Calculations on the aqueous cleavage of the Si-F bond of Si(OSiH3)2(OH)-F (a cluster model of fluorinated SiO2) by water (microsolvated by 3 additional waters, in pure water, associative channel, not the lowest located) with PBE0-D3(BJ)/SMD//B3LYP-D4 (remark: this method missed its lab check) yield a ΔG‡(25 °C, largest rise from reactants or any earlier minimum) of 74.3 kJ/mol.
With DLPNO-CCSD(T)/CBS//B3LYP-D4 plus ωB97M-V/SMD solvation, we obtain for the aqueous oxidation of the Si-Si bond of SiH2-SiH2 in the ring SiH2(SiH2)3 (a cluster model of amorphous silicon) by HO2⁻ (3 further explicit waters, etchant at 1 mol/L, a second alternative to the lowest path found, multistep oxidation) (remark: this method missed its lab check) a ΔG‡(25 °C, largest rise from reactants or any earlier minimum) of 33.8 kJ/mol.
Calculations on the aqueous cleavage of the Si-Si bond of Si(SiH3)(PH2)(OH)-SiH3 (a cluster model of silicon with phosphorus) by HF (3 additional explicit water molecules, 1 M etchant, associative pathway, not the lowest path found) with DLPNO-CCSD(T)/CBS//B3LYP-D4 plus ωB97M-V/SMD solvation (remark: this method missed its lab check) yield a ΔG‡(25 °C, largest rise from reactants or any earlier minimum) of 109.4 kJ/mol.
Calculations on aqueous-phase Si–O bond scission by HF + H3O⁺ in the SiO2 model cluster Si(OH)3-OSi(OH)3 (3 additional explicit water molecules, 1 M preassociated etchant, alternative associative pathway, not the lowest path found) with PBE0-D3(BJ)/SMD//B3LYP-D4 (remark: this method missed its lab check) yield a ΔG‡(25 °C, largest rise from reactants or any earlier minimum) of 58.2 kJ/mol.
With ωB97M-V/C-PCM//B3LYP-D4, we obtain for the aqueous cleavage of the Ga-N bond of [Ga(OH)3-NH2]⁻ (a cluster model of GaN in an alkali) by HF2⁻ (3 further explicit waters, etchant at 1 mol/L, a path on which the metal first binds the new group) (remark: this method missed its lab check; continuum solvation is poor at so high a charge; the metal has fewer neighbors than in many solids, so may react far more easily than its film; the metal may hold too few waters; ωB97M-V's barriers on metals are below measured ones) a ΔG‡(25 °C, largest rise from reactants or any earlier minimum) of 11.1 kJ/mol and a log10 of the Eyring rate constant per bond (s⁻¹) at 25 °C and 1 M etchant of 10.9.
With PBE0-D3(BJ)/SMD//B3LYP-D4, we obtain for the aqueous cleavage of the B-N bond of B(OH)2-NHBH2 (a cluster model of boron nitride) by acid hydrolysis with H3O⁺ (3 additional explicit water molecules, 1 M etchant, associative pathway, not the lowest path found) (remark: this method missed its lab check; probably too high, as the hydronium must stay beside the bond) a ΔG‡(25 °C, largest rise from reactants or any earlier minimum) of 102.9 kJ/mol.
Calculations on Si–Si scission of Si(SiH3)F2-SiH3 (a cluster representing silicon) by HF in combination with HCl in aqueous medium (3 additional explicit water molecules, 1 M preassociated etchant, associative pathway) with DLPNO-CCSD(T)/CBS//B3LYP-D4 plus ωB97M-V/SMD solvation (remark: this method missed its lab check) yield a ΔG‡(25 °C, largest rise from reactants or any earlier minimum) of 112.8 kJ/mol and a base-10 logarithm of the per-bond Eyring rate in s⁻¹ at 25 °C and a pre-associated etchant concentration of 1 mol L⁻¹ of -7.0.
Calculations on Si–Ge bond oxidation by aqueous H2O2/NH3 in the SiH2(GeH3)-GeH3 cluster model of SiGe (3 further explicit waters, etchant at 1 mol/L, its parts already together, an alternative to the lowest path found, one-step oxidation) with ωB97M-V/SMD//B3LYP-D4 (remark: this method missed its lab check; ωB97M-V's barriers for Ge and SiGe are far above those from measured etch rates) yield a ΔG‡(25 °C, largest rise from reactants or any earlier minimum) of 97.4 kJ/mol.
With ωB97M-V/SMD//B3LYP-D4, we obtain for the Si wet-etch reaction in which two HF molecules cleave the Si-Si bond of the model cluster Si(SiH3)2(OH)-SiH3 in water (3 additional explicit water molecules, 1 M preassociated etchant, alternative associative pathway, not the lowest path found) (remark: this method missed its lab check) a ΔG‡(25 °C, largest rise from reactants or any earlier minimum) of 109.2 kJ/mol.
Calculations on the reaction in which H2O2 in water oxidizes the germanium–silicon bond of the SiGe model cluster Ge(SiH3)2F-SiH3 (with 3 more explicit water molecules and 1 mol dm⁻³ etchant, oxidation in more than one step, not the most favourable route found) with r²SCAN-D4/SMD//B3LYP-D4 (remark: this method missed its lab check; ωB97M-V's barriers for Ge and SiGe are far above those from measured etch rates) yield a ΔG‡(25 °C, largest rise from reactants or any earlier minimum) of 75.9 kJ/mol.
With LC-ωPBE-D3(BJ)/SMD//B3LYP-D4, we obtain for aqueous-phase Si–O bond scission by HF + H3O⁺ in the SiO2 model cluster Si(OSiH3)2(OCH3)-OSiH3 (3 additional explicit water molecules, 1 M preassociated etchant, alternative associative pathway, not the lowest path found) (remark: this method missed its lab check) a ΔG‡(25 °C, largest rise from reactants or any earlier minimum) of 67.0 kJ/mol.
Calculations on HF2⁻-induced splitting of Ge(OH)F2-OGe(OH)3 (GeO2 model cluster) at its Ge–O bond under aqueous conditions (extra explicit waters: 3, etchant: 1 M, mechanism: associative) with ωB97M-V/C-PCM//B3LYP-D4 (remark: this method missed its lab check) yield a ΔG‡(25 °C, largest rise from reactants or any earlier minimum, incl. off-path) of 36.9 kJ/mol and a log10 of the Eyring rate constant per bond (s⁻¹) at 25 °C and 1 M etchant of 6.3.
Calculations on Si–Si bond cleavage by water in the Si cluster model Si(SiH3)2(OH)-SiH3 in the aqueous phase (in pure water, 3 extra waters treated explicitly, direct reaction without adduct formation, not the most favorable pathway found) with DLPNO-CCSD(T)/CBS//B3LYP-D4 plus ωB97M-V/SMD solvation (remark: this method missed its lab check) yield a ΔG‡(25 °C, largest rise from reactants or any earlier minimum) of 122.9 kJ/mol.
With LC-ωPBE-D3(BJ)/SMD//B3LYP-D4, we obtain for Ge-Ge bond cleavage by F⁻ in the germanium cluster model GeHF2-GeH3 in water (extra explicit waters: 3, etchant: 1 M, mechanism: associative) (remark: this method missed its lab check; B3LYP-D4 and ωB97M-V disagree, so the saddle may be misplaced; ωB97M-V's barriers for Ge and SiGe are far above those from measured etch rates) a ΔG‡(25 °C, largest rise from reactants or any earlier minimum) of 147.8 kJ/mol and a log10 of the Eyring rate constant per bond (s⁻¹) at 25 °C and 1 M etchant of -13.1.
With ωB97M-V/C-PCM//B3LYP-D4, we obtain for the aqueous cleavage of the Si-H bond of Si(SiH3)3-H (a cluster model of silicon) by water (helped by F⁻) (3 further explicit waters, etchant at 1 mol/L, an alternative to the lowest path found, associative path) (remark: this method missed its lab check) a ΔG‡(25 °C, largest rise from reactants or any earlier minimum) of 154.6 kJ/mol.
Calculations on the aqueous cleavage of the Si-Si bond of Si(SiH3)(PH2)(OH)-SiH3 (a cluster model of silicon with phosphorus) by F⁻ (extra explicit waters: 3, etchant: 1 M, mechanism: associative) with r²SCAN-D4/SMD//B3LYP-D4 (remark: this method missed its lab check) yield a ΔG‡(25 °C, largest rise from reactants or any earlier minimum) of 69.9 kJ/mol and a log10 of the Eyring rate constant per bond (s⁻¹) at 25 °C and 1 M etchant of 0.5.
Calculations on H3PO4 attack on SiH2(OSiH3)–OSiH3 (molecular model of hydridosilsesquioxane) in water with cleavage of the Si–O bond (3 additional explicit water molecules, 1 M etchant, associative pathway, not the lowest path found) with r²SCAN-D4/SMD//B3LYP-D4 (remark: this method missed its lab check) yield a ΔG‡(25 °C, largest rise from reactants or any earlier minimum) of 68.0 kJ/mol.
With r²SCAN-D4/SMD//B3LYP-D4, we obtain for the cleavage of the Ge–H bond in the SiGe cluster model Ge(SiH3)2(OH)–H by HF in aqueous solution (extra explicit waters: 3, etchant: 1 M, mechanism: associative) (remark: this method missed its lab check; ωB97M-V's barriers for Ge and SiGe are far above those from measured etch rates) a ΔG‡(25 °C, largest rise from reactants or any earlier minimum) of 104.7 kJ/mol and a log10 of the Eyring rate constant per bond (s⁻¹) at 25 °C and 1 M etchant of -5.5.
With ωB97M-V/SMD//B3LYP-D4, we obtain for the aqueous cleavage of the Si-N bond of SiF3-NHSiH3 (a cluster model of silicon nitride) by NH2O⁻ (3 further explicit waters, etchant at 1 mol/L, an alternative to the lowest path found, associative path) (remark: this method missed its lab check; rough, as a constrained structure stands in for a saddle; ωB97M-V's Si-N barriers are far below those from measured etch rates) a ΔG‡(25 °C, largest rise from reactants or any earlier minimum) of 37.6 kJ/mol.
With ωB97M-V/SMD//B3LYP-D4, we obtain for HF2⁻-induced splitting of Si(GeH3)3-GeH3 (SiGe model cluster) at its Si–Ge bond under aqueous conditions (extra explicit waters: 3, etchant: 1 M, mechanism: associative) (remark: this method missed its lab check; ωB97M-V's barriers for Ge and SiGe are far above those from measured etch rates) a ΔG‡(25 °C, largest rise from reactants or any earlier minimum) of 98.6 kJ/mol, a log10 of the Eyring rate constant per bond (s⁻¹) at 25 °C and 1 M etchant of -4.5 and a log_10 of the second-order transition-state theory rate constant per bond in M⁻¹ s⁻¹ (25 °C, dilute limit) of -4.5.
Calculations on the GeH3-SiH3 + CH3C(O)OOH reaction in water (Ge-Si bond oxidation, cluster model of SiGe) (with 3 more explicit water molecules and 1 mol dm⁻³ etchant, oxidation in more than one step, not the most favourable route found) with ωB97M-V/SMD//B3LYP-D4 (remark: this method missed its lab check; ωB97M-V's barriers for Ge and SiGe are far above those from measured etch rates) yield a ΔG‡(25 °C, largest rise from reactants or any earlier minimum) of 119.9 kJ/mol.
Calculations on the H3PO4-assisted aqueous reaction Si(NH2)(OH)2-OSiH3 + H2O (Si–O cleavage, Si oxynitride cluster model) (extra explicit waters: 3, etchant: 1 M, mechanism: associative) with ωB97M-V/SMD//B3LYP-D4 (remark: this method missed its lab check; probably overstates the barrier, as another protonated group would leave first) yield a ΔG‡(25 °C, largest rise from reactants or any earlier minimum, incl. off-path) of 55.5 kJ/mol, a log10 of the Eyring rate constant per bond (s⁻¹) at 25 °C and 1 M etchant of 3.1 and a log_10 of the second-order transition-state theory rate constant per bond in M⁻¹ s⁻¹ (25 °C, dilute limit) of 5.9.
With LC-ωPBE-D3(BJ)/SMD//B3LYP-D4, we obtain for Si–Si bond cleavage in the SiGe cluster model Si(GeH3)(SiH3)(OH)-SiH3 by F⁻ in aqueous solution (extra explicit waters: 3, etchant: 1 M, mechanism: associative) (remark: this method missed its lab check) a ΔG‡(25 °C, largest rise from reactants or any earlier minimum) of 89.8 kJ/mol and a log10 of the Eyring rate constant per bond (s⁻¹) at 25 °C and 1 M etchant of -2.9.
With LC-ωPBE-D3(BJ)/SMD//B3LYP-D4, we obtain for the aqueous oxidation of the Ge-Si bond of Ge(SiH3)(OH)2-SiH3 (a cluster model of SiGe) by HOCl (3 further explicit waters, etchant at 1 mol/L, an alternative to the lowest path found, multistep oxidation) (remark: this method missed its lab check; ωB97M-V's barriers for Ge and SiGe are far above those from measured etch rates) a ΔG‡(25 °C, largest rise from reactants or any earlier minimum) of 82.7 kJ/mol.
Calculations on H3PO4-assisted hydrolysis of the Si–O bond in Si(OH)3-OAl(OH)2(H2O) (aluminum silicate cluster model) in aqueous solution (extra explicit waters: 3, etchant: 1 M, mechanism: associative) with PBE0-D3(BJ)/SMD//B3LYP-D4 (remark: this method missed its lab check; the metal has fewer neighbors than in many solids, so may react far more easily than its film; the metal may hold too few waters; forms with a further bridge, which can be much lower, were left out) yield a ΔG‡(25 °C, largest rise from reactants or any earlier minimum) of 80.7 kJ/mol and a log10 of the Eyring rate constant per bond (s⁻¹) at 25 °C and 1 M etchant of -1.4.
With ωB97M-V/SMD//B3LYP-D4, we obtain for the aqueous cleavage of the Si-N bond of SiF3-NHSi(OH)3 (a cluster model of silicon nitride) by HF with H3O⁺ (3 further explicit waters, etchant at 1 mol/L, its parts already together, associative path) (remark: this method missed its lab check; ωB97M-V's Si-N barriers are far below those from measured etch rates) a ΔG‡(25 °C, largest rise from reactants or any earlier minimum) of 38.6 kJ/mol and a base-10 logarithm of the per-bond Eyring rate in s⁻¹ at 25 °C and a pre-associated etchant concentration of 1 mol L⁻¹ of 6.0.
Calculations on the Si–N bond-breaking reaction between HF2⁻ and a cluster mimicking silicon nitride (Si(NH2)3-NH2) under aqueous conditions (3 additional explicit water molecules, 1 M etchant, associative pathway, not the lowest path found) with LC-ωPBE-D3(BJ)/SMD//B3LYP-D4 (remark: this method missed its lab check; ωB97M-V's Si-N barriers are far below those from measured etch rates) yield a ΔG‡(25 °C, largest rise from reactants or any earlier minimum) of 42.0 kJ/mol.
With LC-ωPBE-D3(BJ)/SMD//B3LYP-D4, we obtain for Si(SiH3)F2-SiH3 + HF + H3O⁺ (aqueous Si–Si cleavage, Si cluster model) (3 additional explicit water molecules, 1 M preassociated etchant, associative pathway) (remark: this method missed its lab check) a ΔG‡(25 °C, largest rise from reactants or any earlier minimum) of 125.5 kJ/mol and a base-10 logarithm of the per-bond Eyring rate in s⁻¹ at 25 °C and a pre-associated etchant concentration of 1 mol L⁻¹ of -9.2.
With r²SCAN-D4/SMD//B3LYP-D4, we obtain for the aqueous oxidation of the In-Sb bond of In(OH)2(H2O)-SbH2 (a cluster model of InSb) by H2O2 (3 further explicit waters, etchant at 1 mol/L, an alternative to the lowest path found, multistep oxidation) (remark: this method missed its lab check; the metal has fewer neighbors than in many solids, so may react far more easily than its film; the metal may hold too few waters; ωB97M-V's barriers on metals are below measured ones) a ΔG‡(25 °C, largest rise from reactants or any earlier minimum) of 73.1 kJ/mol.
With PBE0-D3(BJ)/SMD//B3LYP-D4, we obtain for the cleavage of the Si–O bond by HF in water for the Si(OH)3-OSiH3 cluster model of SiO2 (extra explicit waters: 3, etchant: 1 M, mechanism: associative) (remark: this method missed its lab check) a ΔG‡(25 °C, largest rise from reactants or any earlier minimum) of 58.3 kJ/mol and a log10 of the Eyring rate constant per bond (s⁻¹) at 25 °C and 1 M etchant of 2.6.
Calculations on HF2⁻-induced splitting of Si(OH)F2-OSiH3 (SiO2 model cluster) at its Si–O bond under aqueous conditions (no further explicit waters, etchant at 1 mol/L, associative path) with PBE0-D3(BJ)/SMD//B3LYP-D4 (remark: this method missed its lab check; with so few waters the separated reactants lie too high, so the etchant seems too reactive) yield a ΔG‡(25 °C, largest rise from reactants or any earlier minimum) of 44.7 kJ/mol and a log10 of the Eyring rate constant per bond (s⁻¹) at 25 °C and 1 M etchant of 5.0.
Calculations on the aqueous cleavage of the Sn-O bond of Sn(CH3)(OH)2-OSn(OH)2CH3 (a cluster model of a tin-oxo resist) by HF2⁻ with NH4⁺ (3 further explicit waters, etchant at 1 mol/L, its parts already together, a path on which the metal first binds the new group) with r²SCAN-D4/SMD//B3LYP-D4 (remark: this method missed its lab check; the metal has fewer neighbors than in many solids, so may react far more easily than its film; the metal may hold too few waters; ωB97M-V's barriers on metals are below measured ones; forms with a further bridge, which can be much lower, were left out) yield a ΔG‡(25 °C, largest rise from reactants or any earlier minimum) of 41.8 kJ/mol and a base-10 logarithm of the per-bond Eyring rate in s⁻¹ at 25 °C and a pre-associated etchant concentration of 1 mol L⁻¹ of 5.5.